First-principles data

formula  method  valence offset (film less substrate) [eV]  conduction offset (film less substrate) [eV]
GeSe(100)/Bi₂In₄S₉(001), coincidence cell 2  r2SCAN+rVV10 with HSE06 band edges  1.39  0.416